Computed values

Q: What does r2SCAN give for the 12 O atoms (those within 4 Å of the defect) at an O vacancy (charge 0; the missing O was bonded to 2 In and 1 Zn; nearest metals Zn at 1.7 Å, In at 1.9 Å, In at 2.4 Å, Zn at 2.9 Å and Zn at 3.1 Å) in a-InGaZnO4 model prepared by cooling at 270 K/ps (remark: not checked against measurements; a learned potential made the glass)?
A: The initial-state ⟨E_B(defect) − E_B(no defect)⟩ for the O 1s level of the same atoms is 0.13 eV.